Computed values

At the PBEsol level, rhombohedral ordered Mg0.4Cd0.4Zn0.2Te in R3m ([0001], [1-100] shear strain component = +1.12%) (remark: doubtful) shows a relative permittivity ε_r (electronic contribution, averaged over directions) of 7.508 and a n_avg (long-wavelength limit, mean over directions) of 2.740. According to PET-MAD-S 1.6 (machine-learned potential), tetragonal ordered HgS0.6Te0.4 in I-4m2 has an elastic stiffness constant C44 of 19.70 GPa, a Poisson's ratio ν_H in the Hill approximation of 0.369, a longitudinal sound velocity v_l (polycrystalline) of 2.919 km s⁻¹, a polycrystalline transverse sound velocity of 1.329 km s⁻¹ and a θ_D from elastic constants of 144.2 K. At the LAK level, monoclinic Sn4PbGeSi2 in Cm (remark: doubtful: it includes the strain energy of another functional's geometry) shows an E_f of 0.22 eV per atom. At the HSE06 level, Nb3Zn2In in P4/mmm shows an E_f of -0.09 eV per atom. At the TASK level, rhombohedral Be4ZnSe5 in R3m shows an electron effective mass m* of 0.35 m_0. At the LDA level, rocksalt GaTe (uniaxial [111] strain of -3%, laterally clamped) shows a lowest optical phonon frequency at Γ (imaginary shown as negative) of 100.1 cm^-1. At the r2SCAN level, tetragonal Rh5Ni in P4/mmm (ε_[001] = -1%, uniaxial) shows an average volume per atom of 13.2 Å3/atom. At the HSE06 level, tetragonal Cd4SbAsBr2 in I-4 (at the lattice parameters of Cd4SbAsI2) shows a computed direct band gap of 1.301 eV.